Calculated properties

formula	symmetry	system	observed	method	result
TiP2	No. 62	-	-	a learned potential, quasi-harmonic to first order, on a structure that the potential relaxed and DFT didn't	coefficient of linear thermal expansion parallel to c at room temperature (machine learning force field) 9.4 ×10⁻⁶ K⁻¹
Al2Zn2La	No. 139	(112) facet	-	DFT-r2SCAN	WF 3.67 eV
LiTi4Sn3	P-6c2	-	-	DFT-PBE	V/N 18.9 Å3/atom
Hf2Lu2SiS3	No. 194	ISPIN = 1	-	DFT-PBE	shear modulus μ 60 GPa; elastic modulus (E) 152 GPa
TlOF	No. 57	-	TlOF (cubic, I213): density 9.9 g/cm³	DFT-r2SCAN	theoretical density 9.49 g/cm3; decomposition energy ΔEd (compound minus competing phases) 46 meV/atom; crystal binding energy relative to isolated atoms 3.28 eV/atom
Ba3VO6B	No. 147	-	-	r2SCAN+U	magnetization M 0.00 μ_B/atom
PdK2Br5	No. 12	-	-	r2SCAN+rVV10	theoretical density 3.85 g/cm3; decomposition energy ΔEd (compound minus competing phases) 24 meV/atom; crystal binding energy relative to isolated atoms 2.89 eV/atom
cubic Laves phase LuCo2	Fd-3m	-	-	DFT-PBE	theoretical density 10.99 g/cm3; decomposition energy ΔEd (compound minus competing phases) -33 meV/atom; crystal binding energy relative to isolated atoms 5.01 eV/atom; DOS(EF) 1.12 per eV per atom
WTaTl2O6	No. 74	-	-	r2SCAN+U	V/N 14.9 Å3/atom
Hf2LuN2	No. 166	-	-	DFT-PBEsol	E_f -1.57 eV/atom
half-Heusler SnNiTh	-	-	-	DFT-r2SCAN	magnetization M 0.00 μ_B/atom
VLiCs2O4	No. 216	-	-	DFT-r2SCAN	magnetization M 0.00 μ_B/atom